Q: What does r²SCAN give for an O atom (bonded to 1 In and 2 Ga; 3.07 Å from the defect) (the higher in coupling of 2 such) at an O vacancy (charge 0; the missing O was bonded to 1 Ga and 2 Zn; nearest metals Ga at 1.4 Å, Zn at 1.8 Å, Ga at 2.9 Å, Zn at 3.1 Å and Ga at 3.8 Å) in low-density a-InGaZnO4 model with ρ = 5.53 g·cm⁻³ (remark: such values missed their lab check; a learned potential made the glass)?
A: The ¹⁷O NMR quadrupolar coupling parameter C_Q is 5.77 MHz and the EFG asymmetry parameter η is 0.50.